DFT results

formula; space group; method; result
HfSc3GeSi7; Pmm2, orthorhombic; DFT-r2SCAN; "occupation n_3d per Sc atom 2.1; mean energy of the filled scandium 3d states measured from the Fermi level -2.08 eV; occupation n_5d per Hf atom 3.4; mean energy of the filled hafnium 5d states measured from the Fermi level -2.91 eV; occupation n_4s per Ge atom 1.4; mean energy of the filled germanium 4s states measured from the Fermi level -8.76 eV"
SrZn2Al2; I4/mmm; DFT-r2SCAN; "occupation n_3d per Zn atom 9.9; mean energy of the filled zinc 3d states measured from the Fermi level -7.47 eV; occupation n_3p per Al atom 2.9; mean energy of the filled aluminum 3p states measured from the Fermi level -2.75 eV"
NaNpO4H2; P2_12_12_1, orthorhombic; r²SCAN+U; "occupation n_6d per Np atom 1.6; neptunium 6d band centre (filled states only, valence band top at zero) -3.89 eV; occupation n_5f per Np atom 3.7; neptunium 5f band centre (filled states only, valence band top at zero) -1.22 eV; occupation n_2p per O atom 4.7; oxygen 2p band centre (filled states only, valence band top at zero) -3.11 eV"
2H-MoS2; -; r²SCAN+rVV10; "occupation n_4d per Mo atom 5.1; molybdenum 4d band centre (filled states only, valence band top at zero) -3.70 eV; occupation n_3p per S atom 4.3; sulfur 3p band centre (filled states only, valence band top at zero) -3.94 eV"
LiSbP4O12; C2/c, monoclinic; DFT-r2SCAN; "occupation n_2p per O atom 5.0; oxygen 2p band centre (filled states only, valence band top at zero) -3.52 eV"
Mn2F7; P-1, triclinic; r²SCAN+U+rVV10; "occupation n_3d per Mn atom 4.7; manganese 3d band centre (filled states only, valence band top at zero) -3.31 eV; occupation n_2p per F atom 5.5; fluorine 2p band centre (filled states only, valence band top at zero) -2.90 eV"
CdCsHSe2; Cmme, orthorhombic; r²SCAN+rVV10; "occupation n_5p per Cs atom 6.0; cesium 5p band centre (filled states only, valence band top at zero) -8.24 eV; occupation n_4d per Cd atom 10; cadmium 4d band centre (filled states only, valence band top at zero) -7.79 eV; occupation n_1s per H atom 0.7; hydrogen 1s band centre (filled states only, valence band top at zero) -4.44 eV"
Ga3InY2; Fmmm, orthorhombic; DFT-r2SCAN; "occupation n_4d per Y atom 2.0; mean energy of the filled yttrium 4d states measured from the Fermi level -1.94 eV; occupation n_5s per In atom 0.9; mean energy of the filled indium 5s states measured from the Fermi level -6.69 eV; occupation n_5p per In atom 2.3; mean energy of the filled indium 5p states measured from the Fermi level -2.80 eV"
C7H11NO5; P-1, triclinic; r²SCAN+rVV10; "occupation n_2p per C atom 2.6; carbon 2p band centre (filled states only, valence band top at zero) -5.40 eV; occupation n_1s per H atom 0.5; hydrogen 1s band centre (filled states only, valence band top at zero) -6.37 eV; occupation n_2p per O atom 4.8; oxygen 2p band centre (filled states only, valence band top at zero) -3.56 eV"
Ni3As2; Ibam; DFT-r2SCAN; "occupation n_3d per Ni atom 8.9; mean energy of the filled nickel 3d states measured from the Fermi level -2.12 eV; occupation n_4s per As atom 1.7; mean energy of the filled arsenic 4s states measured from the Fermi level -11.70 eV; occupation n_4p per As atom 3.6; mean energy of the filled arsenic 4p states measured from the Fermi level -4.46 eV"
FePd5Pt6; Immm; DFT-r2SCAN; "occupation n_3d per Fe atom 6.3; mean energy of the filled iron 3d states measured from the Fermi level -4.04 eV; occupation n_4d per Pd atom 9.2; mean energy of the filled palladium 4d states measured from the Fermi level -2.88 eV; occupation n_5d per Pt atom 9.0; mean energy of the filled platinum 5d states measured from the Fermi level -3.22 eV"
AgHgPaBr6; P-31c; r²SCAN+rVV10; "occupation n_4d per Ag atom 9.9; silver 4d band centre (filled states only, valence band top at zero) -2.70 eV; occupation n_5d per Hg atom 10; mercury 5d band centre (filled states only, valence band top at zero) -4.14 eV; occupation n_6d per Pa atom 2.6; occupation n_5f per Pa atom 1.7"
C16H13NO4S; P-1, triclinic; r²SCAN+rVV10; "occupation n_2p per C atom 2.8; carbon 2p band centre (filled states only, valence band top at zero) -4.93 eV; occupation n_1s per H atom 0.7; hydrogen 1s band centre (filled states only, valence band top at zero) -5.78 eV; occupation n_2p per O atom 4.6; oxygen 2p band centre (filled states only, valence band top at zero) -4.17 eV"
AmCl3·6H2O; P2/c; r²SCAN+rVV10; "occupation n_6d per Am atom 1.1; americium 6d band centre (filled states only, valence band top at zero) -4.42 eV; occupation n_5f per Am atom 6.2; americium 5f band centre (filled states only, valence band top at zero) -0.42 eV; occupation n_2p per O atom 4.9; oxygen 2p band centre (filled states only, valence band top at zero) -5.37 eV"
InRh5Zr2B2; P4/mbm, tetragonal; DFT-r2SCAN; "occupation n_4d per Zr atom 2.8; mean energy of the filled zirconium 4d states measured from the Fermi level -3.35 eV; occupation n_4d per Rh atom 8.2; mean energy of the filled rhodium 4d states measured from the Fermi level -3.53 eV; occupation n_5s per In atom 1.0; mean energy of the filled indium 5s states measured from the Fermi level -7.13 eV"
C3H6ClN3; P21/c; r²SCAN+rVV10; "occupation n_2p per C atom 2.7; carbon 2p band centre (filled states only, valence band top at zero) -4.93 eV; occupation n_1s per H atom 0.6; hydrogen 1s band centre (filled states only, valence band top at zero) -6.69 eV; occupation n_2p per N atom 3.5; nitrogen 2p band centre (filled states only, valence band top at zero) -5.43 eV"